Cu(CF2C(O)CHC(CF3)O)(cod) adsorbed on Al/Cu-terminated η2-CuAl(001) (axes b < c < a), cod: 1,5-cyclooctadiene by rev-vdW-DF2 -> shortest bond from adsorbate Cu to surface Cu 2.75 Å, shortest bond from adsorbate O to surface Al 1.81 Å, shortest bond from adsorbate C to surface Al 2.12 Å, longest C-C bond length within the adsorbate 1.54 Å, longest Cu-C bond length within the adsorbate 2.09 Å, longest Cu-O bond length within the adsorbate 2.07 Å